DFT results

adsorbate-free Cu(111), Mo atom (in Cl3Mo; bonded to 3 Cl, and to 4 Cu of the surface) of the adsorbed product of the step MoCl4* → MoCl3* + Cl* (earlier: MoCl5 dissociates at its bond to Cl), at a coverage of 1.14/nm² by PBEsol ΔSCF on r²SCAN+rVV10 geometries (remark: not checked against measurements; the product may have lower forms; about the mean of a spin-split line; less sure for a transition metal in a compound) -> Mo 3d5/2 core-level shift vs. Mo bonded to 6 C in gaseous molybdenum hexacarbonyl (adsorbate-free surface work function added) -1.84 eV